Calculated properties

When the potassium molybdenum sulfide KMoS2 in P-1, triclinic (uniaxial [100] strain of +1%) is calculated with DFT-PBE (remark: doubtful), the hole effective mass (harmonic mean over directions) is 2.624 m_0.
When SrMgFeH6 in F-43m is calculated with DFT-PBE (remark: doubtful), the hole effective mass (harmonic mean over directions) is 7.669 m_0.
When TiMg4SiO8 in P3m1, trigonal is calculated with revPBE, the hole effective mass (harmonic mean over directions) is 3.175 m_0.
We ran DFT (LDA) on MgPb2Se2Te in P-3m1, trigonal (uniaxial [0001] strain of +2.4%) (remark: doubtful: the gap is so narrow that the bands may be inverted) and found that its hole effective mass (harmonic mean over directions) is 0.226 m_0.